DFT results

Formula, Space group, Case, Method, Remark, Specific surface energy [J m⁻²]
CuAl2PN4, Pmn21, (110) surface, r²SCAN+rVV10, -, 2.05
SrLaGaTiO6, R3, "(01-15) surface, another cut", r2SCAN meta-GGA, -, 1.27
orthorhombic BaLu2O4, No. 62, (100) surface plane, r2SCAN meta-GGA, -, 0.99
monoclinic AuGa15As15I, No. 8, (100) surface plane, r2SCAN meta-GGA, may be polar, 0.58